orthorhombic Nb5Cr (Cmmm), at p = 10 GPa; PBEsol; near-Fermi-level density of states (DOS, window half-width ≈ 0.2 eV): 1.209 states/eV per atom
TaWNb2C4 (Pmm2); PBEsol; near-Fermi-level density of states (DOS, window half-width ≈ 0.2 eV): 0.635 states/eV per atom; Voigt–Reuss–Hill shear modulus: 163.4 GPa; aggregate Young's modulus Y (VRH): 418.7 GPa; polycrystalline Poisson's ratio ν (Hill average): 0.281; polycrystalline longitudinal sound velocity: 6.908 km s⁻¹; polycrystalline transverse sound velocity: 3.812 km s⁻¹
tetragonal ZrVW2 (P4/mmm); LAK; near-Fermi-level density of states (DOS, window half-width ≈ 0.2 eV): 1.183 states/eV per atom; mean Fermi velocity ⟨v_F⟩: 4.197 10⁵ m/s
cubic Hf3Si (Pm-3m), constrained to the Ti3Si lattice; r²SCAN; near-Fermi-level density of states (DOS, window half-width ≈ 0.2 eV): 0.746 states/eV per atom; mean Fermi velocity ⟨v_F⟩: 4.671 10⁵ m/s; ħω_p (directional average): 5.917 eV; ρ × λ (directional average): 8.017 10⁻¹⁶ Ω m²
trigonal Sn2Si3C4Ge (P3m1), uniaxial [11-20] strain of +0.5%; LDA+SOC; near-Fermi-level density of states (DOS, window half-width ≈ 0.2 eV): 0.104 states/eV per atom
hexagonal close-packed elemental silver; r²SCAN; near-Fermi-level density of states (DOS, window half-width ≈ 0.2 eV): 0.277 states/eV per atom; mean Fermi velocity ⟨v_F⟩: 13.76 10⁵ m/s
ScInZr2N4 (Cmmm); r²SCAN; near-Fermi-level density of states (DOS, window half-width ≈ 0.2 eV): 0.234 states/eV per atom
tetragonal CuZrGe (I4/mmm); PBEsol; near-Fermi-level density of states (DOS, window half-width ≈ 0.2 eV): 0.308 states/eV per atom; Voigt–Reuss–Hill shear modulus: 87.46 GPa; aggregate Young's modulus Y (VRH): 218.8 GPa; elastic constant C11: 243.2 GPa; elastic constant C12: 116.3 GPa; elastic constant C13: 77.89 GPa
hexagonal AgTi5 (P-6m2); WC; near-Fermi-level density of states (DOS, window half-width ≈ 0.2 eV): 1.069 states/eV per atom
ZnYGaSn (Pmmm); HSE06; near-Fermi-level density of states (DOS, window half-width ≈ 0.2 eV): 0.406 states/eV per atom
monoclinic CdV2Te4 (C2/m); r²SCAN; near-Fermi-level density of states (DOS, window half-width ≈ 0.2 eV): 0.164 states/eV per atom; near-E_F spin polarization: 70.30 %; maximum site-projected spin moment: 2.209 Bohr magnetons
tetragonal PdCu2 (I4/mmm); optPBE-vdW; near-Fermi-level density of states (DOS, window half-width ≈ 0.2 eV): 0.269 states/eV per atom; mean Fermi velocity ⟨v_F⟩: 8.651 10⁵ m/s